Calculated properties

crystal, symmetry, system, method, N(E) within ~0.2 eV of E_F [states/eV per atom], spin polarization around the Fermi energy [%], largest on-site spin moment [Bohr magnetons], energy difference ΔE with respect to the unstrained lattice [meV atom⁻¹], stress in shear [GPa]
HfCoNiSi2, "I-4m2, No. 119", [100]–[001] shear strain: +2.25%, DFT-PBE, 0.525, 2.17, 0.611, 2.201, 2.302